transition state of the gas-phase ligand exchange Al(CH3CH(CH3)O)(CH3)2 + SiCl(CH3)3 → Al(CH3)2Cl + Si(CH3)3(OCH(CH3)2), on the S = 0 spin surface | ωB97X-D3(BJ) | unsigned imaginary frequency ν_i 90 cm^-1 | total Hirshfeld charge of the reactant 1 fragment -0.07 e
third activated complex of the reaction in which HCl splits the gallium–antimony bond of GaCl2(H2O)-SbH2 (a cluster mimicking GaSb) in aqueous solution, 3 further explicit waters, etchant at 1 mol/L, its parts already together, a path on which the metal first binds the new group; at this point: Ga-Sb breaks | B3LYP-D4/C-PCM (remark: the vibrations don't confirm a saddle) | imag. freq. (abs. value) 29 cm^-1